Computed values

## Zn3TeSe2 [Cc]
derived from HSE06, and from the study of doping limits (r²SCAN+rVV10, against HSE06's band edges) results
energy span from the hole-doping limit to the electron-doping limit: 2.58 eV

## chalcopyrite AlCuTe2
derived from HSE06, and from the study of doping limits (r²SCAN+rVV10, against HSE06's band edges) results
energy span from the hole-doping limit to the electron-doping limit: 1.16 eV

## Cu2HgGeTeSe3 [Cm]
derived from HSE06, and from the study of doping limits (r²SCAN+rVV10, against HSE06's band edges) results
energy span from the hole-doping limit to the electron-doping limit: 0.56 eV

## Cu8GeS6 [Pmn21]
derived from HSE06, and from the study of doping limits (r²SCAN, against HSE06's band edges) results
energy span from the hole-doping limit to the electron-doping limit: 0.67 eV

## CdHg2S2Se [I-4m2]
derived from HSE06, and from the study of doping limits (r²SCAN+rVV10, against HSE06's band edges) results
energy span from the hole-doping limit to the electron-doping limit: 1.35 eV

## rock-salt SrTe [Fm-3m]
derived from HSE06, and from the study of doping limits (r²SCAN+rVV10, against HSE06's band edges) results
energy span from the hole-doping limit to the electron-doping limit: 4.39 eV

## kesterite Ag2GeS4Zn
derived from HSE06, and from the study of doping limits (r²SCAN+rVV10, against HSE06's band edges) results
energy span from the hole-doping limit to the electron-doping limit: 1.29 eV

## LiNbO3-type ZnTiO3 [R3c]
derived from HSE06, and from the study of doping limits (r²SCAN, against HSE06's band edges) results
energy span from the hole-doping limit to the electron-doping limit: 1.61 eV